First-principles data

| crystal | symmetry | system | observed | method | remark | result |
|---|---|---|---|---|---|---|
| Ba2FeBiO6 | Fm-3m | - | - | MACE-MPA-0 (machine-learned potential) | not the ground state | incompressibility 116 GPa |
| BaSrS₂O₈ | P-3m1 | substitutional Cl impurity at the O site (ClO) (1-fold site), 1 in 24 | - | DFT (PBEsol) | - | total magnetization of the cell 1 μB; largest local magnetic moment (spin contribution) 0.269 μB |
| Cs2ScCoBr6 | P-3m1 | neutral Cs vacancy, 30-atom cell, from the pure elements | - | DFT (PBEsol) | - | ΔEf 2.68 eV |
| MoPt2Cu | Cmmm | - | - | optPBE-vdW | - | volume per atom 14.8 A^3/atom |
| RbBrCl₂ | P6₃/mmc | substitutional Te impurity at the Br site (TeBr), 1 in 8 | - | HSE06 hybrid DFT | doubtful | calculated widest gap in the density of states around EF 1.327 eV |
| LiNbO3-type MgTiO3 | R3c | (11-20) surface, 5.1 Å film | bulk MgTiO3 (R-3): band gap 3.7 eV (298 K) | r²SCAN+D3(BJ) | - | calculated min. direct gap 3.774 eV |
| Rh₂InSn | I4/mmm | - | - | SCAN+rVV10 | - | N(E) within ~0.2 eV of EF 0.439 states/eV per atom; ⟨vF⟩ 5.810 10⁵ m/s |
| O1-NiO₂ | P-3m1 | substitutional Na impurity at the Ni site (NaNi), 1 in 9 | - | HSE06+D3(BJ) | - | calculated widest gap in the density of states around EF 0.690 eV; calculated electronic gap between occupied and empty levels 0.690 eV; total magnetization of the cell 3 μB; largest local magnetic moment (spin contribution) 0.473 μB |
| SrCa2Zn2Ga2 | R-3m | (11-20) surface, 11.2 Å film | - | HSE06 hybrid DFT | - | E_vac − EF 3.39 eV |
| Sc₄Ni₂ZnGa | R-3m | - | - | DFT (PBEsol) | - | formation energy -0.49 eV atom⁻¹ |
| Sn₄TeS₇ | P3m1 | 2D form, 2 layers | - | r²SCAN+D3(BJ) | doubtful | electron affinity χ 5.68 eV |
| AgCu2AuSn2 | C2/c | Hg substituting for Ag, 1 in 6 | - | vdW-DF-cx | - | N(E) within ~0.4 eV of EF 0.329 states/eV per atom |
| HfTaS₂Se₂ | C2/m | - | - | r²SCAN+rVV10+SOC | - | formation energy -1.35 eV atom⁻¹ |
| Bi₂Te₃ | Pnma | - | Bi2Te3 (R-3m): smallest direct gap 0.18 eV | HSE06+D3 | - | calculated min. direct gap 1.056 eV |
| CaMg₄Au₂(001) surface | P4₂/mnm | 11.1 Å film | - | r²SCAN+SOC | - | E_vac − EF 3.66 eV |
| Sr₂PAt | R-3m | - | - | BEEF-vdW | - | volume per atom 37.1 A^3/atom |